ordered Sn₀.₇₅Si₀.₂₅C (No. 215) was studied in DFT (LDA), where its average volume per atom equals 14 Å^3/atom. The (110) surface of MgCuSn (No. 216) (6.5-Å-thick slab) was studied in DFT (PBEsol), where its E_vac − EF equals 4.2 eV. The (11-20) surface of Al3PAs2 (P3m1) (9.9 Å film) was studied in DFT (r2SCAN), where its EA equals 4.6 eV. ScBi₂AlO₆ (No. 146) was studied in DFT (r2SCAN), where its bulk modulus K equals 108 GPa. ordered Zn₀.₅Cd₀.₅P₂ (No. 22) was studied in DFT (PBEsol), where its crystal density equals 4.218 g cm⁻³, its average nearest-neighbor distance equals 2.301 angstrom, its mean interatomic distance between cadmium and its 4 nearest neighbouring atoms equals 2.609 angstrom and its mean interatomic distance between zinc and its 4 nearest neighbouring atoms equals 2.412 angstrom. LaLu₅Sc₂O₁₂ (No. 8) was studied in MACE-MPA-0+D3(BJ) (machine-learned potential), where its bulk modulus K equals 143 GPa. Within DFT (PBE), Sr₂RuSnO₆ (No. 87) (remark: not the ground state) is found to have an electronic DOS in a window of about ±0.4 eV centered on the Fermi energy of 0.331 states/eV per atom, a DOS spin polarization near EF of -85.83 % and a max. atomic spin moment ms of 1.413 μ_B. As measured, bulk KCl (Fm-3m) has a band gap of 8.7 eV (single crystal, direct). The (110) surface of rock-salt KCl (Fm-3m) (13.3 Å film) was studied in WC, where its computed band-gap energy equals 4.5 eV. Substitutional N on the O site (site 1 of 3) in ZnSe₂O₅ (No. 60) (1-in-20 replacement) was studied in revPBE+D3(BJ), where its total spin magnetic moment of the cell equals 1 μ_B and its max. atomic spin moment ms equals 0.526 μ_B. delafossite PdCoO₂ (No. 166) was studied in DFT (PBEsol), where its average volume per atom equals 10 Å^3/atom. Within vdW-DF-cx, substitutional Pb in bct Sn (No. 139) (12.5% Pb doping) is found to have an electronic DOS in a window of about ±0.4 eV centered on the Fermi energy of 0.560 states/eV per atom. Within DFT (PBEsol), MoP (No. 194) (remark: doubtful: it includes the strain energy of another functional's geometry) is found to have a heat of formation of -0.7 eV/atom. A neutral Si vacancy in Si4GeC3 (P-43m) (32-atom cell, from the pure elements) was studied in DFT (PBEsol) (remark: doubtful), where its formation energy E_f equals 1.3 eV. The (110) surface of YScInN₃ (No. 107) (4.7-Å-thick slab) was studied in DFT (PBEsol) (remark: doubtful: it includes the strain energy of another functional's geometry), where its surface energy equals 1.0 J/m^2. Within DFT (r2SCAN), the (101̄0) surface of wurtzite BP (No. 186) (8.3-Å-thick slab) is found to have an ionization potential (IP) of 5.3 eV. Within PBEsol+D3(BJ), an ultrathin sheet of BiSbSeTe₂ (No. 160) (1 monolayer) (remark: doubtful) is found to have an ionization potential (IP) of 5.4 eV. Within DFT (LDA), Sc2TaNbO8 (Cm) is found to have an electron effective mass of 1.01 mₑ. Fe₂CoNi (No. 123) was studied in DFT (LDA), where its average volume per atom equals 10 Å^3/atom. Within DFT (PBEsol), a neutral interstitial H atom in TaNb₃PN₃ (No. 6) (32-atom simulation cell, with respect to the elemental phases) is found to have a formation energy E_f of 0.2 eV. Within DFT (LDA), Cr5Te8 (C2/m) is found to have a lattice parameter along the a axis of 11.20 angstrom, a unit-cell parameter b of 7.722 angstrom and a cell parameter along the c axis of 8.706 angstrom. Within DFT (r2SCAN), substitutional S on the N site in θ-TaN (1-in-18 replacement) is found to have a lattice parameter along the a axis of 2.960 angstrom, a cell parameter along the c axis of 2.906 angstrom, an average bond length at the dopant site (6 nearest neighbors) of 2.339 angstrom and a ΔV/V (per-atom volumes) of 2.381 %. ordered Sn₀.₅Si₀.₅O₂ (No. 31) was studied in DFT (PBE), where its static dielectric constant ε0 equals 14. Mg substituting for Li in LiAlO2 (P41212) (1 in 8) was studied in SCAN, where its computed width of the largest electronic gap close to EF equals 4.780 eV and its computed energy gap between occupied and unoccupied states equals 0.000 eV. ordered Ta₀.₅Nb₀.₅P (No. 7) was studied in MACE-MPA-0 (machine-learned potential), where its wavenumber of the lowest-lying optical phonon at the Brillouin zone centre (negative if imaginary) equals 97.81 cm⁻¹. Within DFT (PBEsol), Fe2AsI (P-6m2) is found to have a bulk modulus K of 52 GPa. Within PET-OMat-S (machine-learned potential), a neutral Ni-on-Mn antisite defect in MnCo₄Ni₃ (No. 115) (32-atom simulation cell, with respect to the elemental phases) is found to have a formation energy E_f of 0.1 eV. The (001) surface of Na₂SO₄-V (15.4-Å-thick slab) was studied in DFT (PBE), where its ionization potential (IP) equals 7.0 eV. Within PBE+D3(BJ), an ultrathin sheet of BiSbI₆ (No. 146) (1 monolayer) is found to have an ionization potential (IP) of 6.2 eV. The (112̄0) surface of ordered Hg₀.₅Cd₀.₅S₀.₅Te₀.₅ (No. 156) (8.7-Å-thick slab) was studied in DFT (PBEsol), where its EA equals 4.2 eV. The neutral Sn vacancy in ordered Sn₀.₇₅Ge₀.₂₅O₂ (No. 148) (24 atoms per supercell) was studied in rSCAN, where its total spin magnetic moment of the cell equals 4 μ_B and its max. atomic spin moment ms equals 0.628 μ_B. Within DFT (PBEsol), the neutral Cs vacancy in CsOs₂O₆ (No. 141) (36 atoms per supercell) (remark: doubtful: the average over energy may be far from the value at the Fermi level itself, and can even change the other way) is found to have an electronic DOS in a window of about ±0.4 eV centered on the Fermi energy of 0.602 states/eV per atom. A neutral Si-on-Pt antisite defect in PtPdSi (No. 216) (24-atom simulation cell, with respect to the elemental phases) was studied in DFT (r2SCAN), where its formation energy E_f equals 2.5 eV.